{"compound": "Ca3Al2O6", "space_group": "R-3m", "method": "HSE06", "net moment [μB per atom]": 0.00}
{"compound": "Cd5Te4Se", "space_group": "P3m1", "method": "r²SCAN+rVV10", "density [g/cm³]": 5.74, "energy above competing phases [meV/atom]": 14, "cohesive energy [eV/atom]": 2.48}
{"compound": "Li5MnF8", "space_group": "Cmmm", "method": "r²SCAN+U", "remark": "the magnetic order is undecided", "largest atomic moment [μB]": 3.28, "magnetisation [T]": 0.34, "lead of parallel spins over the best other order [meV per magnetic atom]": 0.0}
{"compound": "BaC4O4", "space_group": "I4/mcm", "method": "a fit to the RPA's screening (on r²SCAN's bands)", "inverse range of the screening [Å⁻¹]": 1.33}
{"compound": "ordered Hf0.5Ti0.5N", "space_group": "P63/mmc", "method": "r²SCAN", "volume [Å³ per atom]": 10.5}
{"compound": "LaTiNbO6", "space_group": "P312", "method": "r²SCAN", "energy of formation [eV per atom]": -3.37}
{"compound": "Nb4FeSi", "space_group": "P4/mcc", "method": "r²SCAN", "net moment [μB per atom]": 0.00}
{"compound": "fluorite-type iron disilicide", "method": "r²SCAN", "energy of formation [eV per atom]": -0.08, "experimental value": "FeSi2 (β-lebeauite, Cmce): formation enthalpy = -19.4 kcal/mol (298 K)"}
{"compound": "Ti3C2As", "space_group": "P63/mmc", "system": "(10-10) surface", "method": "r²SCAN", "work function [eV]": 4.44}
{"compound": "MnP-type PtGe", "space_group": "Pnma", "method": "r²SCAN", "root-mean-square Fermi velocity [10⁵ m/s]": 7.35, "plasma frequency along a [eV]": 4.36, "plasma frequency along b [eV]": 4.90, "plasma frequency along c [eV]": 4.24}
{"compound": "aluminum monotelluride(0001) surface", "space_group": "P63/mmc", "method": "r²SCAN+rVV10", "surface energy [J/m²]": 0.12}
{"compound": "Na2GeS3", "space_group": "P21/c", "method": "r²SCAN+rVV10", "net moment [μB per atom]": 0.00}
{"compound": "Ti4CuO2", "space_group": "Cmcm", "method": "isotropic Eliashberg theory in r²SCAN", "superconducting temperature by isotropic Eliashberg theory in r2SCAN, with any correction for spin-orbit coupling [K]": 3.5}
{"compound": "BiCuO2", "space_group": "P21/m", "method": "vdW-DF3-opt2", "volume [Å³ per atom]": 16.3}
{"compound": "ordered Ta0.75Nb0.25(110) surface", "space_group": "Fm-3m", "method": "r²SCAN+rVV10", "work function [eV]": 4.87}
{"compound": "CdGeN2", "space_group": "Pna21", "method": "r²SCAN+rVV10", "energy of formation [eV per atom]": -0.17}